Calculated properties

compound, symmetry, case, method, "share of the ballistic conductance (layer 18 from the top, Al) [%]", "share of the ballistic conductance (layer 19 from the top, Cu) [%]", "share of the ballistic conductance (layer 20 from the top, Al) [%]", "share of the ballistic conductance (layer 21 from the top, Al) [%]", "share of the ballistic conductance (layer 22 from the top, Al) [%]", "share of the ballistic conductance (layer 23 from the top, Cu) [%]"
CuAl2, I4/mcm, "free-standing 3.11 nm thick (110) film, 29 atomic layers, both faces Al-terminated and cut 1.35 Å above the next Al layer, with 4.9 H atoms/nm² adsorbed in an ordered layer on the top face, 300 K, current along [001], by projection on atomic spheres", DFT-r2SCAN, 1.6, 8.1, 1.5, 3.3, 1.5, 7.7